Simulation summary

Formula; System; Method; Remark; Result
Y,Ga-codoped polar orthorhombic (Pca2_1) Hf0.5Zr0.5O2 with Y on 3.12% and Ga on 3.12% of the cation sites and compensating vacancies on 1.56% of the O sites; unstressed, disorder represented by a single Hf15Zr15YGaO63 quasirandom cell; HSE; -; "mean static permittivity (at fixed strain) 23.3; static permittivity along the long axis a (at fixed strain) 19.9; static permittivity along b (at fixed strain) 24.3; static permittivity along the polar axis c (at fixed strain) 25.7"
fluorinated bixbyite In2O3(111), with 3.4 F per nm²; reaction In(C2H5)* + 2 F* → In vacancy + InF2(C2H5)(g) at a top In atom (originally bonded to 3 O and 3 F), 1.78 nm² cell; ωB97M-V//r2SCAN+rVV10; "not checked against measurements; a state may be metastable"; desorption energy of the etch product 5.08 eV
(0001)-oriented wurtzite GaN between short-circuited tantalum-terminated TaC(111) electrodes; single-domain film of 8 cation layers, rocksalt TaC strained to the film lattice; r2SCAN+rVV10; "not checked against measurements; an interface reacted"; out-of-plane strain in the film's middle (relative to the bulk at the same in-plane lattice) -0.2 %
SiO2 on the polar faces of 4H-SiC; "O atom (bonded to 1 C at 1.24 Å and 1 Si at 1.77 Å with an angle of 123°; bonded to the added C; 0.8 Å into the amorphous SiO2 from the interface at the Si face (0001) of 4H-SiC) at interstitial C (charge +2; 1.4 Å into the amorphous SiO2 from the interface at the Si face (0001) of 4H-SiC) in a stack"; HSE; "one small model of the interface; a bond of the stack has broken"; intrinsic-atomic-orbital (IAO) charge of O (ground state) -0.34 e
silanol-terminated SiO2(101) in the α-cristobalite structure, α_OH = 4.9 OH/nm² (single silanols only); "reaction O-Ru(C5H5)(CO)2* + H2O → O-Ru(OH)(CO)2* + CpH (co-reactant's ligand exchange; following O-H* + RuCpEt(CO)2 → O-Ru(C5H5)(CO)2* + C2H6; the grafted Ru is bonded to one O of the surface), 1.63 nm² surface cell"; r2SCAN+rVV10; this method missed its lab check on barriers; "activation barrier (from the adsorbed state) 1.71 eV; transition-state energy (relative to the separated reactants) 0.98 eV; reverse barrier (from the adsorbed products) 0.42 eV; overall barrier (largest rise from any state to a later one, desorption included) 3.13 eV"
Bi-doped, O-deficient anatase TiO2 (2 Bi_Ti + 1 V_O in 12 f.u.); lowest-energy configuration found, zero stress, space group P1, axes of the ideal anatase cell with a ≤ b; LDA; "not checked against measurements; the anatase cell is partly reconstructed"; "lattice constant a 3.498 Å; lattice constant b 3.621 Å; lattice constant c 11.198 Å; volume per formula unit 35.31 Å³; largest deviation of a cell angle from 90° 5.3 degrees"
gaseous ReO3(NH2); -; PBE0-D3(BJ); -; "dipole moment 4.23 D; HOMO energy -9.00 eV; computed HOMO-LUMO gap 6.15 eV; zero-point energy 92.0 kJ/mol; standard entropy at 298 K 339 J/(mol K); harmonic wavenumber of the strongest infrared band 1022 cm-1"
bare Cu(111); "bis(ethylcyclopentadienyl)ruthenium adsorbed on a full inhibitor layer of 1-octanethiol (bound by OctSH → C8H17S* + ½ H2; 6.1 per nm²), 1.48 nm² cell"; r2SCAN+rVV10; not checked against measurements; molecular adsorption energy (negative if bound) -0.45 eV